| crystal | system | functional | remark | intrinsic-atomic-orbital (IAO) charge of C (ground state) [e] |
|---|---|---|---|---|
| 4H-SiC/SiO$_{2}$ heterostructure formed on the polar faces | C atom (bonded to 1 P at 1.80 Å and 3 Si at 1.91 to 1.92 Å; bonded to the added P; 1.4 Å into the 4H-SiC from the interface at the Si face (0001) of 4H-SiC) at a Si dangling bond (backed by three C) with P in place of the Si (charge +1; spin moment 1 μB; 0.9 Å into the 4H-SiC from the interface at the Si face (0001) of 4H-SiC) in a stack | HSE06 | one small model of the interface | -1.00 |